Computed values

At the HSE level, Cs2Ga2Br3Cl3 (space group Fmm2) shows a calculated smallest direct gap of 2.320 eV.